First-principles data

Crystal	Case	Theory	Remark	a_iso(¹¹B) [MHz]	Axial part b of the boron-11 hyperfine tensor (where A∥ = a + 2b) [MHz]
c-BN	carbon-carbon pair (C_N–C_N), charge +1, spin 1/2, about C2v symmetry, nucleus: B with 4 N at 1.56 to 1.57 Å, 2.82 Å from the atom with the most spin	r2SCAN on HSE06 geometries	in a test radical the isotropic part was over 25% off the all-electron value	-3.90	-0.32